Calculated properties

1. gas-phase reaction TiF4 + PH3 → Ti(PH2)F3 + HF: transition-state theory with Eckart tunneling on r2SCAN-D4//ωB97X-D3(BJ) (remark: the same calculation in ωB97M-V missed its lab check on rates) base-10 logarithm of the limiting high-pressure rate constant k_∞ in cm³ molecule⁻¹ s⁻¹ at 100 °C -33.2, base-10 logarithm of the limiting high-pressure rate constant k_∞ in cm³ molecule⁻¹ s⁻¹ at 200 °C -28.9, base-10 logarithm of the limiting high-pressure rate constant k_∞ in cm³ molecule⁻¹ s⁻¹ at 300 °C -26.0, base-10 logarithm of the limiting high-pressure rate constant k_∞ in cm³ molecule⁻¹ s⁻¹ at 400 °C -24.0
2. the gas-phase oxidative addition Pt(CH2CHCH2)2 + H2O → PtH(CH2CHCH2)2(OH): transition-state theory with Eckart tunneling on PBE0-D3(BJ)//ωB97X-D3(BJ) (remark: the same calculation in ωB97M-V missed its lab check on rates; part of the path wasn't followed, so the barrier may be higher; may be far slower at low pressure) base-10 logarithm of the limiting high-pressure rate constant k_∞ in cm³ molecule⁻¹ s⁻¹ at 100 °C -39.6, base-10 logarithm of the limiting high-pressure rate constant k_∞ in cm³ molecule⁻¹ s⁻¹ at 200 °C -33.9, base-10 logarithm of the limiting high-pressure rate constant k_∞ in cm³ molecule⁻¹ s⁻¹ at 300 °C -30.1, base-10 logarithm of the limiting high-pressure rate constant k_∞ in cm³ molecule⁻¹ s⁻¹ at 400 °C -27.5
3. gas-phase reaction Ga(C2H5)F2 + HF → GaF3 + C2H6: transition-state theory with Eckart tunneling on PW6B95-D3(BJ)//ωB97X-D3(BJ) (remark: the same calculation in ωB97M-V missed its lab check on rates) base-10 logarithm of the limiting high-pressure rate constant k_∞ in cm³ molecule⁻¹ s⁻¹ at 100 °C -20.4, base-10 logarithm of the limiting high-pressure rate constant k_∞ in cm³ molecule⁻¹ s⁻¹ at 200 °C -18.9, base-10 logarithm of the limiting high-pressure rate constant k_∞ in cm³ molecule⁻¹ s⁻¹ at 300 °C -17.8, base-10 logarithm of the limiting high-pressure rate constant k_∞ in cm³ molecule⁻¹ s⁻¹ at 400 °C -17.1
4. the gas-phase insertion SiH2I2 + SiHCl → SiH2ISiHClI: transition-state theory with Eckart tunneling on r2SCAN-D4//ωB97X-D3(BJ) (remark: the same calculation in ωB97M-V missed its lab check on rates; overstated, as the saddle lies below the reactants; may be far slower at low pressure) base-10 logarithm of the limiting high-pressure rate constant k_∞ in cm³ molecule⁻¹ s⁻¹ at 100 °C -9.8, base-10 logarithm of the limiting high-pressure rate constant k_∞ in cm³ molecule⁻¹ s⁻¹ at 200 °C -10.6, base-10 logarithm of the limiting high-pressure rate constant k_∞ in cm³ molecule⁻¹ s⁻¹ at 300 °C -11.2, base-10 logarithm of the limiting high-pressure rate constant k_∞ in cm³ molecule⁻¹ s⁻¹ at 400 °C -11.6
5. addition reaction OsO4 + HF → OsO3(OH)F in the gas phase: transition-state theory with Eckart tunneling on CCSD(T)//ωB97X-D3(BJ) (remark: not checked against measurements; may be far slower at low pressure; its basis overbinds saddles with such heavy atoms, so the barrier is probably too low) base-10 logarithm of the limiting high-pressure rate constant k_∞ in cm³ molecule⁻¹ s⁻¹ at 100 °C -25.7, base-10 logarithm of the limiting high-pressure rate constant k_∞ in cm³ molecule⁻¹ s⁻¹ at 200 °C -23.0, base-10 logarithm of the limiting high-pressure rate constant k_∞ in cm³ molecule⁻¹ s⁻¹ at 300 °C -21.1, base-10 logarithm of the limiting high-pressure rate constant k_∞ in cm³ molecule⁻¹ s⁻¹ at 400 °C -19.8
6. gas-phase protolysis Pt(CH3)2Cp(OH) + H2O → Pt(CH3)Cp(OH)2 + CH4: transition-state theory with Eckart tunneling on PW6B95-D3(BJ)//ωB97X-D3(BJ) (remark: the same calculation in ωB97M-V missed its lab check on rates; part of the path wasn't followed, so the barrier may be higher) base-10 logarithm of the limiting high-pressure rate constant k_∞ in cm³ molecule⁻¹ s⁻¹ at 100 °C -38.7, base-10 logarithm of the limiting high-pressure rate constant k_∞ in cm³ molecule⁻¹ s⁻¹ at 200 °C -33.5, base-10 logarithm of the limiting high-pressure rate constant k_∞ in cm³ molecule⁻¹ s⁻¹ at 300 °C -30.0, base-10 logarithm of the limiting high-pressure rate constant k_∞ in cm³ molecule⁻¹ s⁻¹ at 400 °C -27.6
7. gas-phase reaction of IrCl3 with Si2H6 giving the oxidative-addition product Ir(SiH3)2Cl3: transition-state theory with Eckart tunneling on r2SCAN-D4//ωB97X-D3(BJ) (remark: the same calculation in ωB97M-V missed its lab check on rates; in ωB97M-V at 300 °C it's limited by collisions, so only an upper bound; needs a change of spin, so may be far slower; overstated, as the saddle lies below the reactants; may be far slower at low pressure; strong spin-orbit coupling is left out) base-10 logarithm of the bimolecular rate constant in cm³ molecule⁻¹ s⁻¹ for the triplet path at 100 °C in the high-pressure limit -9.5, base-10 logarithm of the bimolecular rate constant in cm³ molecule⁻¹ s⁻¹ for the triplet path at 200 °C in the high-pressure limit -9.5, base-10 logarithm of the bimolecular rate constant in cm³ molecule⁻¹ s⁻¹ for the triplet path at 300 °C in the high-pressure limit -9.4, base-10 logarithm of the bimolecular rate constant in cm³ molecule⁻¹ s⁻¹ for the triplet path at 400 °C in the high-pressure limit -9.4
8. exchange reaction NbBr5(g) + BCl3(g) → NbBr4Cl(g) + BBrCl2(g): transition-state theory with Eckart tunneling on r2SCAN-D4//ωB97X-D3(BJ) (remark: not checked against measurements) base-10 logarithm of the limiting high-pressure rate constant k_∞ in cm³ molecule⁻¹ s⁻¹ at 100 °C -18.0, base-10 logarithm of the limiting high-pressure rate constant k_∞ in cm³ molecule⁻¹ s⁻¹ at 200 °C -17.4, base-10 logarithm of the limiting high-pressure rate constant k_∞ in cm³ molecule⁻¹ s⁻¹ at 300 °C -17.0, base-10 logarithm of the limiting high-pressure rate constant k_∞ in cm³ molecule⁻¹ s⁻¹ at 400 °C -16.6
9. exchange reaction ZrF4(g) + SiCl4(g) → ZrClF3(g) + SiCl3F(g): transition-state theory with Eckart tunneling on r2SCAN-D4//ωB97X-D3(BJ) (remark: not checked against measurements; part of the path wasn't followed, so the barrier may be higher) base-10 logarithm of the limiting high-pressure rate constant k_∞ in cm³ molecule⁻¹ s⁻¹ at 100 °C -21.3, base-10 logarithm of the limiting high-pressure rate constant k_∞ in cm³ molecule⁻¹ s⁻¹ at 200 °C -19.9, base-10 logarithm of the limiting high-pressure rate constant k_∞ in cm³ molecule⁻¹ s⁻¹ at 300 °C -18.9, base-10 logarithm of the limiting high-pressure rate constant k_∞ in cm³ molecule⁻¹ s⁻¹ at 400 °C -18.2
10. gas-phase ligand exchange Ti(CH3)2Cp2 + Si2H6 → TiH(CH3)Cp2 + CH3SiH2SiH3: transition-state theory with Eckart tunneling on PW6B95-D3(BJ)//ωB97X-D3(BJ) (remark: not checked against measurements) base-10 logarithm of the limiting high-pressure rate constant k_∞ in cm³ molecule⁻¹ s⁻¹ at 100 °C -30.5, base-10 logarithm of the limiting high-pressure rate constant k_∞ in cm³ molecule⁻¹ s⁻¹ at 200 °C -27.4, base-10 logarithm of the limiting high-pressure rate constant k_∞ in cm³ molecule⁻¹ s⁻¹ at 300 °C -25.3, base-10 logarithm of the limiting high-pressure rate constant k_∞ in cm³ molecule⁻¹ s⁻¹ at 400 °C -23.9
11. the gas-phase protolysis MoHCp(CO)3 + HCl → MoHCl(CO)3 + CpH: transition-state theory with Eckart tunneling on ωB97M-V//ωB97X-D3(BJ) (remark: this method missed its lab check on rates) base-10 logarithm of the limiting high-pressure rate constant k_∞ in cm³ molecule⁻¹ s⁻¹ at 100 °C -35.1, base-10 logarithm of the limiting high-pressure rate constant k_∞ in cm³ molecule⁻¹ s⁻¹ at 200 °C -30.4, base-10 logarithm of the limiting high-pressure rate constant k_∞ in cm³ molecule⁻¹ s⁻¹ at 300 °C -27.3, base-10 logarithm of the limiting high-pressure rate constant k_∞ in cm³ molecule⁻¹ s⁻¹ at 400 °C -25.1
12. exchange reaction NiHCl(g) + SiH4(g) → NiH2(g) + SiH3Cl(g): transition-state theory with Eckart tunneling on CCSD(T)//ωB97X-D3(BJ) (remark: not checked against measurements; a large T1 diagnostic; its basis overbinds saddles with such heavy atoms, so the barrier is probably too low) base-10 logarithm of the limiting high-pressure rate constant k_∞ in cm³ molecule⁻¹ s⁻¹ at 100 °C -19.7, base-10 logarithm of the limiting high-pressure rate constant k_∞ in cm³ molecule⁻¹ s⁻¹ at 200 °C -18.1, base-10 logarithm of the limiting high-pressure rate constant k_∞ in cm³ molecule⁻¹ s⁻¹ at 300 °C -17.0, base-10 logarithm of the limiting high-pressure rate constant k_∞ in cm³ molecule⁻¹ s⁻¹ at 400 °C -16.3
13. gas-phase reaction TaClI4 + HCl → TaCl2I3 + HI: transition-state theory with Eckart tunneling on ωB97M-V//ωB97X-D3(BJ) (remark: this method missed its lab check on rates) base-10 logarithm of the limiting high-pressure rate constant k_∞ in cm³ molecule⁻¹ s⁻¹ at 100 °C -16.3, base-10 logarithm of the limiting high-pressure rate constant k_∞ in cm³ molecule⁻¹ s⁻¹ at 200 °C -15.7, base-10 logarithm of the limiting high-pressure rate constant k_∞ in cm³ molecule⁻¹ s⁻¹ at 300 °C -15.2, base-10 logarithm of the limiting high-pressure rate constant k_∞ in cm³ molecule⁻¹ s⁻¹ at 400 °C -14.8
14. the gas-phase ligand exchange TaH3Cp2 + Al(CH3)3 → TaH2(CH3)Cp2 + AlH(CH3)2: transition-state theory with Eckart tunneling on r2SCAN-D4//ωB97X-D3(BJ) (remark: not checked against measurements) base-10 logarithm of the limiting high-pressure rate constant k_∞ in cm³ molecule⁻¹ s⁻¹ at 100 °C -31.3, base-10 logarithm of the limiting high-pressure rate constant k_∞ in cm³ molecule⁻¹ s⁻¹ at 200 °C -28.0, base-10 logarithm of the limiting high-pressure rate constant k_∞ in cm³ molecule⁻¹ s⁻¹ at 300 °C -25.9, base-10 logarithm of the limiting high-pressure rate constant k_∞ in cm³ molecule⁻¹ s⁻¹ at 400 °C -24.3
15. exchange reaction CuI(g) + SiCl4(g) → CuCl(g) + SiCl3I(g): transition-state theory with Eckart tunneling on PBE0-D3(BJ)//ωB97X-D3(BJ) (remark: not checked against measurements) base-10 logarithm of the limiting high-pressure rate constant k_∞ in cm³ molecule⁻¹ s⁻¹ at 100 °C -19.3, base-10 logarithm of the limiting high-pressure rate constant k_∞ in cm³ molecule⁻¹ s⁻¹ at 200 °C -18.1, base-10 logarithm of the limiting high-pressure rate constant k_∞ in cm³ molecule⁻¹ s⁻¹ at 300 °C -17.3, base-10 logarithm of the limiting high-pressure rate constant k_∞ in cm³ molecule⁻¹ s⁻¹ at 400 °C -16.7
16. gas-phase reaction Ga(C2H5)2I + HI → Ga(C2H5)I2 + C2H6: transition-state theory with Eckart tunneling on PBE0-D3(BJ)//ωB97X-D3(BJ) (remark: the same calculation in ωB97M-V missed its lab check on rates) base-10 logarithm of the limiting high-pressure rate constant k_∞ in cm³ molecule⁻¹ s⁻¹ at 100 °C -15.6, base-10 logarithm of the limiting high-pressure rate constant k_∞ in cm³ molecule⁻¹ s⁻¹ at 200 °C -15.2, base-10 logarithm of the limiting high-pressure rate constant k_∞ in cm³ molecule⁻¹ s⁻¹ at 300 °C -14.9, base-10 logarithm of the limiting high-pressure rate constant k_∞ in cm³ molecule⁻¹ s⁻¹ at 400 °C -14.6
17. the gas-phase abstraction Rh(EtCp)(CO)2 + H → Rh(cyclo[C(CH2CH2)CHCHCHCH])(CO)2 + H2: transition-state theory with Eckart tunneling on r2SCAN-D4//ωB97X-D3(BJ) (remark: not checked against measurements) base-10 logarithm of the limiting high-pressure rate constant k_∞ in cm³ molecule⁻¹ s⁻¹ at 100 °C -12.4, base-10 logarithm of the limiting high-pressure rate constant k_∞ in cm³ molecule⁻¹ s⁻¹ at 200 °C -12.1, base-10 logarithm of the limiting high-pressure rate constant k_∞ in cm³ molecule⁻¹ s⁻¹ at 300 °C -11.8, base-10 logarithm of the limiting high-pressure rate constant k_∞ in cm³ molecule⁻¹ s⁻¹ at 400 °C -11.6
18. gas-phase reaction BBr3 + PH3 → BBr2PH2 + HBr: transition-state theory with Eckart tunneling on r2SCAN-D4//ωB97X-D3(BJ) (remark: the same calculation in ωB97M-V missed its lab check on rates) base-10 logarithm of the limiting high-pressure rate constant k_∞ in cm³ molecule⁻¹ s⁻¹ at 100 °C -25.0, base-10 logarithm of the limiting high-pressure rate constant k_∞ in cm³ molecule⁻¹ s⁻¹ at 200 °C -22.5, base-10 logarithm of the limiting high-pressure rate constant k_∞ in cm³ molecule⁻¹ s⁻¹ at 300 °C -20.8, base-10 logarithm of the limiting high-pressure rate constant k_∞ in cm³ molecule⁻¹ s⁻¹ at 400 °C -19.5
19. the gas-phase protolysis HfF3I + HI → HfF2I2 + HF: transition-state theory with Eckart tunneling on PW6B95-D3(BJ)//ωB97X-D3(BJ) (remark: the same calculation in ωB97M-V missed its lab check on rates) base-10 logarithm of the limiting high-pressure rate constant k_∞ in cm³ molecule⁻¹ s⁻¹ at 100 °C -18.3, base-10 logarithm of the limiting high-pressure rate constant k_∞ in cm³ molecule⁻¹ s⁻¹ at 200 °C -17.2, base-10 logarithm of the limiting high-pressure rate constant k_∞ in cm³ molecule⁻¹ s⁻¹ at 300 °C -16.5, base-10 logarithm of the limiting high-pressure rate constant k_∞ in cm³ molecule⁻¹ s⁻¹ at 400 °C -16.0
20. the gas-phase protolysis Cu(P(CH3)3)Cp + N2H4 → Cu(P(CH3)3)(NH2NH) + CpH: transition-state theory with Eckart tunneling on PBE0-D3(BJ)//ωB97X-D3(BJ) (remark: the same calculation in ωB97M-V missed its lab check on rates) base-10 logarithm of the limiting high-pressure rate constant k_∞ in cm³ molecule⁻¹ s⁻¹ at 100 °C -26.6, base-10 logarithm of the limiting high-pressure rate constant k_∞ in cm³ molecule⁻¹ s⁻¹ at 200 °C -24.1, base-10 logarithm of the limiting high-pressure rate constant k_∞ in cm³ molecule⁻¹ s⁻¹ at 300 °C -22.4, base-10 logarithm of the limiting high-pressure rate constant k_∞ in cm³ molecule⁻¹ s⁻¹ at 400 °C -21.2
21. exchange reaction Mo(CH3)F5(g) + Al(CH3)3(g) → Mo(CH3)2F4(g) + Al(CH3)2F(g): transition-state theory with Eckart tunneling on r2SCAN-D4//ωB97X-D3(BJ) (ωB97X-V for some structures) (remark: not checked against measurements; overstated, as the saddle lies below the reactants) base-10 logarithm of the limiting high-pressure rate constant k_∞ in cm³ molecule⁻¹ s⁻¹ at 100 °C -9.7, base-10 logarithm of the limiting high-pressure rate constant k_∞ in cm³ molecule⁻¹ s⁻¹ at 200 °C -10.6, base-10 logarithm of the limiting high-pressure rate constant k_∞ in cm³ molecule⁻¹ s⁻¹ at 300 °C -11.3, base-10 logarithm of the limiting high-pressure rate constant k_∞ in cm³ molecule⁻¹ s⁻¹ at 400 °C -11.9
22. the gas-phase ligand exchange Ir(hfac)(CO)2 + Al(CH3)3 → Ir(CH3)(CO)2 + Al(hfac)(CH3)2, hfac: hexafluoroacetylacetonate: transition-state theory with Eckart tunneling on PW6B95-D3(BJ)//ωB97X-D3(BJ) (remark: not checked against measurements; overstated, as the saddle lies below the reactants; the pair may be trapped as a complex) base-10 logarithm of the limiting high-pressure rate constant k_∞ in cm³ molecule⁻¹ s⁻¹ at 100 °C -18.0, base-10 logarithm of the limiting high-pressure rate constant k_∞ in cm³ molecule⁻¹ s⁻¹ at 200 °C -17.5, base-10 logarithm of the limiting high-pressure rate constant k_∞ in cm³ molecule⁻¹ s⁻¹ at 300 °C -17.1, base-10 logarithm of the limiting high-pressure rate constant k_∞ in cm³ molecule⁻¹ s⁻¹ at 400 °C -16.9
23. the gas-phase protolysis Ga(CH3)3 + PH3 → Ga(CH3)2(PH2) + CH4: transition-state theory with Eckart tunneling on CCSD(T)//ωB97X-D3(BJ) (remark: the same calculation in ωB97M-V missed its lab check on rates; its basis overbinds saddles with such heavy atoms, so the barrier is probably too low) base-10 logarithm of the limiting high-pressure rate constant k_∞ in cm³ molecule⁻¹ s⁻¹ at 100 °C -28.7, base-10 logarithm of the limiting high-pressure rate constant k_∞ in cm³ molecule⁻¹ s⁻¹ at 200 °C -25.5, base-10 logarithm of the limiting high-pressure rate constant k_∞ in cm³ molecule⁻¹ s⁻¹ at 300 °C -23.3, base-10 logarithm of the limiting high-pressure rate constant k_∞ in cm³ molecule⁻¹ s⁻¹ at 400 °C -21.7
24. the gas-phase ligand exchange Hf(N(CH3)2)3Cp + SiH2Cl2 → Hf(N(CH3)2)2CpCl + SiH2ClN(CH3)2: transition-state theory with Eckart tunneling on PW6B95-D3(BJ)//ωB97X-D3(BJ) (remark: not checked against measurements; overstated, as the saddle lies below the reactants) base-10 logarithm of the limiting high-pressure rate constant k_∞ in cm³ molecule⁻¹ s⁻¹ at 100 °C -16.5, base-10 logarithm of the limiting high-pressure rate constant k_∞ in cm³ molecule⁻¹ s⁻¹ at 200 °C -16.8, base-10 logarithm of the limiting high-pressure rate constant k_∞ in cm³ molecule⁻¹ s⁻¹ at 300 °C -16.8, base-10 logarithm of the limiting high-pressure rate constant k_∞ in cm³ molecule⁻¹ s⁻¹ at 400 °C -16.9